Calculated properties

CoMgTe3 (space group #11) by r2SCAN+rVV10 -> net magnetic moment 0.00 μB per atom
Tl5Au2Tc (space group #129) by DFT-r2SCAN -> density 12.51 g/cm³, energy above competing phases 254 meV/atom, cohesive energy 2.73 eV/atom, states at Fermi level 0.53 per eV per atom
VFeLa2O6 (space group #14) by r2SCAN+U -> volume 12.2 Å³ per atom
TiCoLa2S5 (space group #11) by r2SCAN+rVV10 -> net magnetic moment 0.00 μB per atom
In2Tl4Se5 (space group #33) by HSE06+D3 -> theoretical band gap 1.65 eV
Si3As2Se3 (space group #166) by r2SCAN+rVV10 -> volume 21.3 Å³ per atom
ScTiCo2 (space group Fm-3m) by DFT-r2SCAN -> volume 14.3 Å³ per atom
P3O7 (space group Cc) by r2SCAN+rVV10 -> shear modulus 23 GPa, Young's modulus 59 GPa
TaCo7O12 (space group #146) by r2SCAN+U -> volume 9.7 Å³ per atom
Pt9Pd9Fe8 (space group #83) by DFT-r2SCAN -> bulk modulus 208 GPa
Bi4CaSr3Fr4 (1 0 2) surface (space group #129) by r2SCAN+rVV10 -> surface energy 0.44 J/m²
MgSn18S41 (space group P1) by r2SCAN+rVV10 -> theoretical band gap 1.15 eV
SnRu8V3TiGe3 (space group #221) by DFT-r2SCAN -> density 10.08 g/cm³, energy above competing phases 22 meV/atom, cohesive energy 5.70 eV/atom, states at Fermi level 0.48 per eV per atom
OsRuTiO6 (space group #102) by r2SCAN+U -> shear modulus 97 GPa, Young's modulus 259 GPa
orthorhombic BeSiN2 by an optimally tuned hybrid -> theoretical band gap 7.37 eV
WSnCoO6 (space group #60) by r2SCAN+U+rVV10 -> theoretical least direct gap 3.05 eV